First-principles data

formula, symmetry, case, theory, remark, result
monoclinic Zr2Hf2C, "C2/m, monoclinic", -, r2SCAN meta-GGA, -, bulk modulus 120 GPa
hexagonal Al6Zn2Rh, "P-62m, hexagonal", "(10-10) facet, film thickness 12.3 Å", r2SCAN meta-GGA, -, surface energy 0.94 J/m2
tetragonal Pd2Nb3, "I4/mmm, tetragonal", "(101) facet, film thickness 11.0 Å", HISS, -, calculated band gap 0.00 eV
monoclinic Ag7Pd2Ba3, "C2/m, monoclinic", "neutral palladium-on-silver antisite defect (Pd_Ag) (6-fold site), periodic cell with 36 atoms", HSE06 hybrid DFT, -, density of states within about 0.4 eV of the Fermi level 0.385 states/eV per atom
cubic Pt3V, "Pm-3m, cubic", "arsenic at the vanadium position (As_V), 25% As substitution", LAK, -, density of states within about 0.4 eV of the Fermi level 0.778 states/eV per atom; spin polarisation near the Fermi level 34.55 %; net spin moment of the cell 5.626 μB; largest spin moment on one atom 1.707 μB
Au3Ag7Zn, P3, "neutral Au interstitial, 33-atom cell, from the pure elements", HSE06 hybrid DFT, doubtful: it includes the strain energy of another functional's geometry, defect formation energy -0.60 eV
hexagonal Sn3Ti5, "P6_3/mcm, hexagonal", "bismuth at the tin position (Bi_Sn), substituted fraction x = 1/12", r2SCAN meta-GGA, -, substitution energy 0.61 eV
Se2S, P21, "As substituting for Se (site 2 of 2), 1 in 24", r2SCAN+rVV10, doubtful: it includes the strain energy of another functional's geometry, substitution energy 0.57 eV